{"compound": "orthorhombic hafnia (HfO2)", "space_group": "Pca21", "system": "Si(Hf)-N(O), charge 0, spin 1/2, on the O site with 3 Hf at a mean 2.10 Å, about C1 symmetry, nucleus: O with 4 Hf at 2.11 to 2.27 Å, 2.88 Å from the atom with the most spin", "method": "r²SCAN on HSE06 geometries", "remark": "this charge is never the stable one; the electron may be partly the host's own", "¹⁷O CQ [MHz]": -1.60, "Voronoi atomic spin population ρ [electrons]": 0.017}
{"compound": "layered hexagonal phase of AlN containing indium at 16.7% and yttrium at 16.7% of the cation sites, constrained to stay flat", "system": "no applied stress, one SQS realization with cell contents Al32In8Y8N48", "method": "LDA", "remark": "not checked against measurements", "ΔE vs. wurtzite (B4) [meV per formula unit]": 223.9}
{"compound": "GaF3(01-12) surface with one added formula unit of GaF3", "system": "reaction Ga* + TMEDA(g) → Ga(TMEDA)* (TMEDA = tetramethylethylenediamine) at the added Ga atom (originally bonded to 6 F), simulation cell with a 2.01 nm² cross-section parallel to the surface", "method": "HSE06-D3(BJ)//r²SCAN+rVV10", "remark": "not checked against measurements", "ΔE of ligand uptake [eV]": -3.09}
{"compound": "non-crystalline In–Ga–Zn oxide with [In]:[Ga]:[Zn] = 4:1:1", "system": "In atom (bonded to 6 O; 3.79 Å from the defect) at interstitial H (charge -1; as H on metal; nearest metals Zn at 1.6 Å, In at 1.9 Å, Ga at 2.8 Å, In at 2.9 Å and Ga at 3.0 Å)", "method": "r²SCAN", "remark": "not checked against measurements; a learned potential made the glass; usually not the lowest form at this charge; includes a lasting rearrangement of the glass; without the cell's charged background, about 0.2 eV higher per unit of positive charge; with the core hole its sign may differ", "initial-state In 1s core-level binding energy shift relative to the In average in the defect-free film [eV]": -0.01, "initial-state indium 1s core-electron binding energy minus that of the same atom without the defect [eV]": -0.02}
{"compound": "ceria (cerium dioxide)", "space_group": "Fm-3m", "system": "Sr(Ce) defect", "method": "r²SCAN with HSE06 band edges", "remark": "a further charge may be stable", "lowest stable defect charge state [e]": -2}
{"compound": "4H-SiC", "space_group": "P63mc", "system": "S on C's site next to interstitial H, on the quasi-cubic site of C, net spin 0 μB at charge +3 and 1 μB at charge +2", "method": "r²SCAN", "remark": "a lower electronic state was found; it has rearranged away from the named sites; one charge is never the lowest (negative U); the pair isn't bound at some charges; one vibration describes it poorly; such values missed their lab check", "Huang–Rhys factor in charge state +3, starting from the geometry of charge state +2": 17, "effective vibrational quantum ħΩ at charge +3 along the generalized coordinate Q between charge states +3 and +2 [meV]": 133, "effective vibrational quantum ħΩ at charge +2 along the generalized coordinate Q between charge states +3 and +2 [meV]": 78}
{"compound": "reaction Al(CH3)3* → Al(CH3)2* + CH3* on Al-terminated γ-TiAl(110) precovered with 4.4 N(CH3)2 per nm²", "system": "1.37 nm² of surface per periodic cell", "method": "harmonic transition-state theory on r²SCAN+rVV10//rev-vdW-DF2", "remark": "the same calculation in rev-vdW-DF2 missed its lab check on clean surfaces' barriers; the layer rearranges into a higher form than its reference, and a lower one may exist; the saddle has no imaginary mode on a rigid slab; the slab's lower magnetic state isn't used", "log10(k_rev/s⁻¹) at 300 °C, per site at unit coverages": -0.3}
{"compound": "monoclinic zirconium dioxide", "space_group": "P21/c", "system": "Ge(Zr)-F(O), charge 0, spin 1/2, on the O site with 3 Zr at a mean 2.09 Å, about C1 symmetry, nucleus: Zr with 7 O at 2.06 to 2.28 Å, 3.74 Å from the atom with the most spin", "method": "r²SCAN on HSE06 geometries", "remark": "this charge is never the stable one; the isotropic part lacks core polarization; in a test radical the isotropic part was over 25% off the all-electron value", "anisotropic component (A∥ − A_iso)/2 of the ⁹¹Zr hyperfine tensor [MHz]": -0.65}
{"compound": "Be", "space_group": "P63/mmc", "system": "in tension along [0001], other stresses relaxed", "method": "RPBE", "true stress at 15% tensile strain [GPa]": 21.1, "true stress at 17.5% tensile strain [GPa]": 21.0, "true stress at 20% tensile strain [GPa]": 20.9, "true stress at 22.5% tensile strain [GPa]": 20.7}
{"compound": "α-cristobalite SiO2(101) with 4.9 single silanols per nm²", "system": "reaction O-Sn(tBu)(NMe2)2* + NH3 → O-Sn(tBu)(NH2)(NMe2)* + HNMe2 (co-reactant's ligand exchange; following O-H* + Sn(tBu)(NMe2)3 → O-Sn(tBu)(NMe2)2* + HNMe2; the grafted Sn is bonded to one O of the surface), 1.63 nm² cell", "method": "transition-state theory on r²SCAN+rVV10", "remark": "this method missed its lab check on barriers; a lower path may exist", "base-10 log of the elementary-step rate constant, in s⁻¹, from the adsorbed initial state at 300 °C": 5.5, "base-10 log of the elementary-step rate constant, in s⁻¹, from the adsorbed initial state at 400 °C": 6.4}
{"compound": "uncovered (111) face of copper", "system": "Cl atom (bonded to Si) of intact adsorbed SiCl3, surface coverage 1.14 nm⁻²", "method": "r²SCAN ΔSCF on r²SCAN+rVV10 geometries", "remark": "its lab check passed, but had no case like this", "Cl 2p3/2 BE (vs. EF, one-point calibration to experiment) [eV]": 199.08}
{"compound": "the aqueous cleavage of the Si-N bond of Si(NH2)F2-N(SiH3)2 (a cluster model of silicon nitride) by HF2⁻ with NH4⁺", "system": "3 further explicit waters, etchant at 1 mol/L, its parts already together, associative path", "method": "PBE0-D3(BJ)/SMD//B3LYP-D4", "remark": "this method missed its lab check; in ωB97M-V/SMD it lies below a neighboring minimum, so is no barrier from that side", "G_rel of the Si–F bond-forming, H-transfer transition state TS1 (25 °C, zero at separated reactants) [kJ/mol]": 38.1, "G(TS4) − G(separated reactants) for H transfer at 25 °C [kJ/mol]": -41.7}
{"compound": "hydroxylated α-Al2O3(1-102), with 4.1 terminal OH and 4.1 bridging OH per nm², after adsorbing 1.6 HF per nm²", "system": "reaction HF(g) → HF(surface, split or whole), simulation cell with a 1.22 nm² cross-section parallel to the surface", "method": "RPBE//r²SCAN+rVV10", "remark": "not checked against measurements; the starting surface has a lower form", "avg. reaction energy, zero to current coverage [eV]": -1.81, "average ΔE of reaction over the coverage range from 0.8 per nm² to the present coverage [eV]": -1.81}
{"compound": "gas-phase dissociative ionization e⁻ + Co(tBu-dad)2 → Co(tBu-dad)⁺ + tBu-dad + 2 e⁻", "system": "tBu-dad: 1,4-di-tert-butyl-1,4-diazabutadiene", "method": "PBE0-D3(BJ)//ωB97X-D3(BJ)", "remark": "not checked against measurements", "minimum energy thermochemically required for the reaction at 0 K [eV]": 8.77}
{"compound": "aqueous Si-O hydrolysis of low-k OSG (cluster model Si(CH3)2F-OSiH3)", "system": "model with 3 extra explicit waters, reacting associatively in pure water", "method": "DLPNO-CCSD(T)/CBS//B3LYP-D4 plus ωB97M-V/SMD solvation", "remark": "this method missed its lab check; the change with temperature is unreliable", "log10 of the pseudo-first-order Eyring rate constant per bond in s⁻¹ at 80 °C in pure water": -4.0, "log10 of the pseudo-first-order Eyring rate constant per bond in s⁻¹ at 160 °C in pure water": -2.5}
{"compound": "a-La2Si2O7", "system": "one He atom, most favorable site in one cell, center to nearest glass atom 2.43 Å before insertion, shortest contact after insertion 2.54 Å for He–O", "method": "rev-vdW-DF2 on r²SCAN+rVV10 geometries", "remark": "not checked against measurements; a learned potential made the glass", "solution energy (relative to the free gas, negative if bound) [eV]": 0.16}
{"compound": "organosilicate glass (SiCOH) with one methyl group to three Si (modelled as Si30C10O55H30)", "system": "reaction Si-O + HBr → Si-Br + H-O of one molecule with one Si-O bond, at one 1.62 Å bond picked for a low transition state, with the attacked Si bonded to 4 O, and the leaving O to 2 Si at an angle of 122° to the bond", "method": "r²SCAN+rVV10", "remark": "the glass is a bond-switching model; the attacked bond doesn't fully break", "reaction-energy zero-point correction ΔZPE (free gas and pristine glass as reference) [eV]": 0.13}
{"compound": "In-Zn-O in the amorphous phase (In:Zn at. ratio 1:2)", "system": "O atom (bonded to 3 In and 2 Zn at 2.15 to 2.53 Å), quenched sample no. 7, free of defects", "method": "r²SCAN with semicore states", "remark": "such values missed their lab check; a learned potential made the glass", "nuclear quadrupole coupling constant C_Q of ¹⁷O [MHz]": -1.62}
{"compound": "dangling bond of Ge3≡Ge• type near the Ge(001)/GeO2 interface", "system": "0.9 Å into the Ge from interface 1, total charge 0, reaction: Ge-Cl + H2O → Ge-OH + HCl", "method": "HISS + transition-state theory with a kT/h prefactor", "remark": "one path at one site in one model; not checked against measurements", "log₁₀ of the forward reaction rate (s⁻¹) including zero-point energy at 125 °C": 1.7, "log₁₀ of the forward reaction rate (s⁻¹) including zero-point energy at 400 °C": 6.5}
{"compound": "F/NH-terminated a-Si3N4 (4.3 F/nm², 4.3 NH/nm²)", "system": "etch step (*N)2SiF2 + H(g) → (*N)SiHF2 + *N• (H• breaking the Si-N back bond, from the Si side; once the site has reacted with 1 HF), initial bond lengths of one Si at the site: Si–F 1.58, 1.58 Å and Si–N 1.72, 1.74 Å, 1.74 Å bond cleaved, 1.16 nm² cell", "method": "rev-vdW-DF2//r²SCAN+rVV10", "remark": "not checked against measurements; one patch of a glass that a learned potential made; one site of one small amorphous model; the surface is metastable, as it has a lower form", "E_ads = E(surface + reactant) − E(surface) − E(reactant) [eV]": -0.11}
{"compound": "a-Na2Si2O5", "system": "reaction Na-O + HF → Na-F + H-O of one molecule with one Na-O bond, one 2.2 Å Na–O bond picked for a low transition state and a low product, attacked Na bonded to 3 O, leaving O bonded to 1 Si and 2 Na at 87° and 145° to the bond", "method": "r²SCAN on r²SCAN+rVV10 geometries", "remark": "the same calculation in r2SCAN+rVV10 missed its lab check on reaction energies; a learned potential made the glass; other bonds change too; the search is unsure in glasses with a metal; the molecule falls apart with no barrier", "net reaction energy E_rxn (reference: molecule in vacuum and empty glass matrix, negative values favorable) [eV]": -1.91}
{"compound": "gas-phase ion-pair formation e⁻ + FeCpMe(CO)2 → FeMe(CO)2⁺ + Cp⁻ + e⁻", "method": "PBE0-D3(BJ)//ωB97X-D3(BJ)", "remark": "not checked against measurements; a ground state's spin is unsure", "minimum energy thermochemically required for the reaction at 0 K [eV]": 8.82}
{"compound": "SiO2/Si(001) (model 3)", "system": "Si dangling bond (backed by three Si, a centre of the Pb family) with added OH near the interface, located in Si, interface 1 at a distance of 0.9 Å", "method": "HSE06", "remark": "one site in one model; one charge is only metastable; a lower structure may be missing; the passivant also bonds to other atoms; includes a wider rearrangement of the stack; its rebonding leaves an atom further out short of a bond; its depth differs with its charge; this method missed its lab check", "Fermi energy relative to the Si VBM at which charge states +2 and 0 are equally stable [eV]": -0.77, "Fermi energy relative to the Si VBM at which charge states +1 and 0 are equally stable [eV]": -1.43}
{"compound": "Ag(111) + 6.9 S/nm² (adsorbed on the bare surface)", "system": "reaction 1/2 S2(g) → S(surface), simulation cell with a 0.86 nm² cross-section parallel to the surface", "method": "RPBE//r²SCAN+rVV10", "remark": "r2SCAN+rVV10 missed its lab check; a rebuilt layer, which a real surface needn't reach", "avg. reaction energy, zero to current coverage [eV]": -0.75, "average ΔE of reaction over the coverage range from 4.6 per nm² to the present coverage [eV]": -0.74}
{"compound": "In-Ga-O in the amorphous phase (In:Ga at. ratio 3:1)", "system": "O atom (bonded to 3 In; 2.38 Å from the defect) at interstitial H (charge -1; as H on metal; nearest metals In at 2.0 Å, In at 2.1 Å, In at 2.1 Å, In at 2.4 Å and In at 4.0 Å)", "method": "r²SCAN", "remark": "such values missed their lab check; a learned potential made the glass; usually not the lowest form at this charge", "nuclear quadrupole coupling constant C_Q of ¹⁷O [MHz]": 6.00, "asymmetry ηQ of the quadrupole coupling tensor": 0.29}
{"compound": "amorphous HfF4", "system": "reaction Hf* + 4 F* + 4 SiH4(g) → Hf vacancy + HfH4(g) + 4 SiH3F(g) at a top Hf atom (originally bonded to 6 F), simulation cell with a 1.39 nm² cross-section parallel to the surface", "method": "r²SCAN+rVV10", "remark": "this method missed its lab check on which materials etch; one site of one small amorphous model", "overall energy of reaction per atom etched [eV]": 7.99}
{"compound": "the aqueous cleavage of the B-O bond of B(OH)2-OSi(OH)3 (a cluster model of borosilicate glass) by OH⁻", "system": "no further explicit waters, etchant at 1 mol/L, associative path", "method": "PBE0-D3(BJ)/SMD//B3LYP-D4", "remark": "this method missed its lab check; with so few waters the barrier may be far off", "Gibbs free energy of activation ΔG‡ at 25 °C for the greatest climb from the reactants or any previously reached minimum [kJ/mol]": 56.4, "log10(k_Eyring/s⁻¹) per bond at 25 °C with 1 mol/L etchant": 2.9}
{"compound": "near-interfacial V_O in a stack of nitrided SiO2 on the polar basal planes of 4H-SiC", "system": "0.6 Å into the amorphous SiO2 from interface 2, the C face, (000-1), of 4H-SiC against nitrided SiO2, total charge +1, reaction: among the atoms of Si-H-C, a step that breaks C-H and forms C-Si and O-H", "method": "HISS", "remark": "one path at one site in one model; a more direct path may be much lower; the products have a lower arrangement; not checked against measurements", "ETS − EFS [eV]": 2.07}
{"compound": "the gas-phase protolysis Ir(acac)(cod) + (CH3)2NNH2 → Ir(CH3N(CH3)NH)(cod) + Hacac", "system": "Hacac: acetylacetone (enol), acac: acetylacetonate, cod: 1,5-cyclooctadiene", "method": "transition-state theory with Eckart tunneling on ωB97M-V//ωB97X-D3(BJ)", "remark": "this method missed its lab check on rates", "log₁₀[k∞(100 °C)/(cm³ molec⁻¹ s⁻¹)]": -25.9, "log₁₀[k∞(200 °C)/(cm³ molec⁻¹ s⁻¹)]": -23.8, "log₁₀[k∞(300 °C)/(cm³ molec⁻¹ s⁻¹)]": -22.4, "log₁₀[k∞(400 °C)/(cm³ molec⁻¹ s⁻¹)]": -21.4}
{"compound": "isolated Co adatom at a close-packed step edge of Nb(110)", "method": "PBEsol", "remark": "the same calculation in r2SCAN+rVV10 missed its lab check on barriers; functionals disagree on its spin", "terrace migration energy for hopping, upper terrace [eV]": 0.413, "hop barrier for an adatom attached at the step's foot, moving along the step [eV]": 0.429, "hopping barrier for interlayer transport down the step, measured from the upper-edge site [eV]": 1.258, "Ehrlich–Schwoebel barrier for hopping (step-descent saddle energy minus terrace saddle energy) [eV]": 0.864, "exchange barrier for interlayer transport down the step, measured from the upper-edge site [eV]": 0.308, "Ehrlich–Schwoebel barrier for exchange (step-descent saddle energy minus terrace saddle energy) [eV]": -0.085}
{"compound": "Ta substituting for Al at the Σ3 (112)[1-10] symmetric tilt grain boundary in CsCl-type IrAl", "system": "one solute atom per 0.88 nm²", "method": "PBEsol", "remark": "not checked against measurements", "free-surface minus interface segregation energy per solute atom (Rice-Wang, negative = embrittling), with the solute at its as-cleaved surface site [eV]": 0.32}
{"compound": "amorphous In-Ga oxide (In:Ga = 1:1)", "system": "Ga atom (bonded to 5 O; 3.44 Å from the defect) at an O vacancy holding one H (charge -1; as H on metal; the missing O was bonded to 3 In and 1 Ga; nearest metals Ga at 1.9 Å, In at 2.4 Å, In at 2.6 Å, In at 2.7 Å and In at 3.1 Å)", "method": "LAK on r²SCAN geometries", "remark": "such values missed their lab check; a learned potential made the glass; it may ionize in a larger cell; metals trap two of the electrons, and in HSE06 such forms are almost never as stable as charge +1; includes a lasting rearrangement of the glass", "C_Q(⁷¹Ga) [MHz]": 19.3}